First-principles data

| compound | symmetry | case | theory | energy relative to the unstrained cell [meV/atom] | mean in-plane stress, positive in tension [GPa] |
|---|---|---|---|---|---|
| Pt$_2$NiAg$_2$Cu$_7$ | Pmm2 | (001)-plane biaxial strain: +2% | EAM (force field) | 2.566 | 1.507 |